First-principles data

formula & symmetry & system & method & remark & result \\
\hline
LiYW2O8 & P2/c & point defect Hg_Li, 1 in 4 & DSH & - & calculated largest E_g near the Fermi energy 4.061 eV; calculated occupied-unoccupied gap 1.504 eV; net μ_spin per cell 1 Bohr magnetons; largest single-site spin moment (m_max) 0.228 Bohr magnetons \\
O1-NiO2 & - & point defect Ir_Ni, 1 in 9 & DD-r²SCANH & doubtful: the run may have ended in a false, metastable or unconverged electronic or spin state & calculated largest E_g near the Fermi energy 0.825 eV; calculated occupied-unoccupied gap 0.000 eV; net μ_spin per cell 0.250 Bohr magnetons; largest single-site spin moment (m_max) 0.176 Bohr magnetons \\
Cd3AsI3 & Pm & point defect V_As^{×}, 28-atom cell & HISS & - & calculated largest E_g near the Fermi energy 1.065 eV; calculated occupied-unoccupied gap 0.469 eV; net μ_spin per cell 1 Bohr magnetons; largest single-site spin moment (m_max) 0.101 Bohr magnetons \\
Mg2CdZnO4 & Pm & point defect Ag_Cd (site 1 of 2), 1 in 4 & DFT (LDA) & - & calculated largest E_g near the Fermi energy 0.719 eV; calculated occupied-unoccupied gap 0.000 eV \\
trirutile LiNbWO6 & - & point defect Nb_W^{×}, 36-atom cell & DFT (PBEsol) & - & calculated largest E_g near the Fermi energy 2.488 eV; calculated occupied-unoccupied gap 0.000 eV \\
Rb5SrK2Zn4Ge4 & Cm & far pair & hybrid DFT (HSE06) & - & calculated largest E_g near the Fermi energy 0.425 eV; largest single-site spin moment (m_max) 0.000 Bohr magnetons \\
In2Ga3AlN6 & R3 & - & WC & - & calculated largest E_g near the Fermi energy 1.322 eV; calculated occupied-unoccupied gap 1.322 eV \\
Sr3Sc4O9 & R3 & Pb substituting for Sc (site 2 of 4), 1 in 8 & hybrid DFT (HSE06) & - & calculated largest E_g near the Fermi energy 1.933 eV; calculated occupied-unoccupied gap 0.711 eV; net μ_spin per cell 1 Bohr magnetons; largest single-site spin moment (m_max) 0.184 Bohr magnetons \\
Pb6S5Te & P-3m1 & Cl substituting for S (site 2 of 3), 1 in 15 & hybrid DFT (HSE06) & - & calculated largest E_g near the Fermi energy 0.840 eV; calculated occupied-unoccupied gap 0.000 eV \\
CsCu3S2 & P-3m1 & point defect V_Cs^{×}, 36-atom cell & DFT (r2SCAN) & - & calculated largest E_g near the Fermi energy 1.933 eV; calculated occupied-unoccupied gap 0.000 eV \\
In2GaAl3As6 & P1 & point defect Tl_Ga, 1 in 4 & MN12-SX & - & calculated largest E_g near the Fermi energy 1.291 eV; calculated occupied-unoccupied gap 1.291 eV \\
Ga3AlSb4 & C222_1 & - & DD-RSH-CAM+SOC & - & calculated largest E_g near the Fermi energy 0.751 eV; calculated occupied-unoccupied gap 0.751 eV \\
Ga2Al3P3Sb2 & Cm & point defect Bi_Sb (site 2 of 2), 1 in 6 & hybrid DFT (HSE06) & - & calculated largest E_g near the Fermi energy 1.172 eV; calculated occupied-unoccupied gap 1.172 eV \\
In6P2As3Sb & P-4m2 & - & HISS & - & calculated largest E_g near the Fermi energy 0.839 eV; calculated occupied-unoccupied gap 0.839 eV \\
BaCu2O2 & I4_1/amd & point defect Hg_Cu, 1 in 12 & DFT (r2SCAN) & doubtful & calculated largest E_g near the Fermi energy 0.964 eV \\
Sr3Lu4O9 & R3 & point defect Ti_Lu (site 3 of 4), 1 in 8 & DD-RSH-CAM & doubtful & calculated largest E_g near the Fermi energy 4.370 eV \\